a (100)-oriented CaTiN₂ surface (Pmmn) (slab thickness = 3.6 Å) was studied in HSE06, where its ionization potential (IP) equals 3.89 eV.
CdHgZn₂Te₃Se (Pm) was studied in HSE12 (remark: doubtful: it includes the strain energy of another functional's geometry), where its energy relative to the composition-weighted average of CdHgZn₂Te₄ and CdHgZn₂Se₄ in their Pm forms equals -2.410 meV atom⁻¹.
Ag2HfCl6 (P-31m) was studied in HSE06+D3, where its lattice parameter a equals 6.749 Å, its c-axis lattice parameter equals 6.008 Å, its crystal density equals 4.253 g/cc, its average nearest-neighbor distance equals 2.527 Å and its average interlayer distance d equals 6.008 Å.
Within vdW-DF3-opt1, a neutral missing zinc atom in Mg₃Zn₂Sn (P4/mmm) (54 atoms per supercell) (remark: doubtful) is found to have a density of states within about 0.4 eV of the Fermi energy of 0.343 states/eV per atom.
a (001)-oriented CrBr₂ surface (P4₂/mnm) (slab thickness = 9.4 Å) was studied in PBEsol+U, where its CBM depth below vacuum equals 5.10 eV.
a (10-10)-oriented HgZnO₂ surface (R-3m) (slab thickness = 4.6 Å) was studied in PBEsol, where its workfunction equals 4.84 eV.
Within vdW-DF-cx, titanium substituting for niobium (next to 2 Al, 6 Mo and 6 Nb) in Nb₆Mo₅Al (C2/m) (1-in-12 replacement) (remark: doubtful: it includes the strain energy of another functional's geometry) is found to have a ΔE_sub of -0.21 eV.
Rb₃K₃Pd₃SiC₅ (P3) (pair in the far arrangement) was studied in r2SCAN, where its theoretical maximum bandgap in the neighbourhood of the Fermi energy equals 1.052 eV and its theoretical energy of the lowest unoccupied state relative to the highest occupied state equals 1.052 eV.
Within PBEsol, Ca₆Zn₅Ga (C2/m) is found to have a density of states within about 0.4 eV of the Fermi energy of 0.604 states/eV per atom.
Within OFR2, WIr₇ (Fm-3m) is found to have a density of states within about 0.4 eV of the Fermi energy of 0.716 states/eV per atom.
Within r2SCAN, lithium substituting for zinc in La₂Rh₃ZnP₄ (P-4m2) (1-in-4 replacement) is found to have a ΔE_sub of -0.92 eV.
Within AM05, a (101)-oriented BaScAu surface (P4/nmm) (slab thickness = 12.1 Å) is found to have a workfunction of 1.89 eV.
LiYS₂ (I4₁/amd) was studied in WC, where its theoretical smallest valence-to-conduction band gap at the same k-point equals 1.817 eV.
Fe₂PtPd (P2/m) was studied in r2SCAN, where its density of states within about 0.4 eV of the Fermi energy equals 0.598 states/eV per atom, its spin polarization near EF equals -53.73 % and its highest spin moment of any atom equals 3.194 μ_B.
Within r2SCAN+D3(BJ)-ATM, the (001) surface of Cd2SiO4 (Fddd) (8.9 Å film) is found to have an ionization potential (IP) of 6.91 eV.
Within PET-OMat-S (machine-learned potential), platinum substituting for gold (next to 10 Ag and 2 Au) in Au₃Ag₇ (P-1) (1-in-9 replacement) is found to have a ΔE_sub of 0.14 eV.
Within r2SCAN, a neutral missing cobalt atom (site 1 of 2) in Mn₄RhCo₃ (I4/mmm) (32 atoms per supercell) is found to have a density of states within about 0.4 eV of the Fermi energy of 0.751 states/eV per atom, a spin polarization near EF of 52.97 %, a net spin magnetisation per cell of 66.54 μ_B and a highest spin moment of any atom of 3.468 μ_B.
TaNb₂VS₁₀ (Pm) was studied in PET-MAD-S 1.6+D3(BJ) (machine-learned potential), where its formation energy from the elements equals -0.83 eV/atom.
Gadolinium substituting for cadmium in ilmenite CdSnO₃ (R-3) (1-in-8 replacement) was studied in PBEsol, where its lattice parameter a equals 5.508 Å, its c-axis lattice parameter equals 15.07 Å, its average distance from the impurity site to the 6 nearest atoms equals 2.317 Å and its ΔV/V (per-atom volumes) equals 1.710 %.
Within HSE06, sulfur substituting for oxygen (site 4 of 4) in NbVO₅ (Pnma) (1-in-20 replacement) is found to have a lattice parameter a of 11.79 Å, a cell length b of 5.544 Å, a c-axis lattice parameter of 6.991 Å, a mean separation between the doped site and its nearest neighbour (NN) of 2.079 Å and a ΔV/V (per-atom volumes) of 0.122 %.
Within r2SCAN, a neutral O vacancy (next to 1 Mn, 1 Rh and 1 Te) in MnRh2TeO8 (P2/m) (24-atom cell) is found to have a density of states within about 0.4 eV of the Fermi energy of 0.299 states/eV per atom, a spin polarization near EF of 37.10 %, a net spin magnetisation per cell of 6.184 μ_B and a highest spin moment of any atom of 3.289 μ_B.
Within HSEsol, a (10-10)-oriented Ta₂Ni₃Zn surface (P6₃/mmc) (slab thickness = 4.2 Å) is found to have a density of states within about 0.2 eV of the Fermi energy of 0.553 states/eV per atom.
Within PBEsol, a (11-20)-oriented Au₂SnSb surface (R-3m) (slab thickness = 4.1 Å) is found to have a surface formation energy of 0.70 J/m².
The (110) surface of Rh3Ni (Pmmm) (6.5 Å film) was studied in PBEsol, where its net spin moment equals 0.20 μ_B/atom.
Within PBEsol, a (101)-oriented Ta₂Al surface (I4/mcm) (slab thickness = 13.9 Å) is found to have a workfunction of 4.22 eV.
Within r2SCAN, NiAu2Zn3 (P4/mmm) is found to have a density of states within about 0.2 eV of the Fermi energy of 0.335 states/eV per atom.
The (010) surface of YMoN3 (P21/m) (7.3 Å film) was studied in HISS, where its theoretical smallest valence-to-conduction band gap at the same k-point equals 2.877 eV.
Within r2SCAN, tellurium substituting for selenium (next to 1 Cd and 3 Hg) in Cd₂HgSSe₂ (P3m1) (1-in-8 replacement) is found to have a lattice parameter a of 4.309 Å, a c-axis lattice parameter of 10.57 Å, an average distance from the impurity site to the 4 nearest atoms of 2.783 Å and a ΔV/V (per-atom volumes) of 1.635 %.
Zr₈Al₃In (Imm2) was studied in r2SCAN+SOC, where its theoretical band gap equals 0.00 eV.
Zr4AlN2 (Cmcm) was studied in PBEsol, where its compression modulus equals 171 GPa.
a (11-20)-oriented Y₃C₂ surface (P-3m1) (slab thickness = 7.2 Å) was studied in PET-MAD-S 1.6 (machine-learned potential), where its surface formation energy equals 1.51 J/m².
A neutral O vacancy (site 3 of 8) in BiTeO4 (Cc) (24-atom cell, from the pure elements) was studied in r2SCAN, where its ΔEf equals 2.41 eV.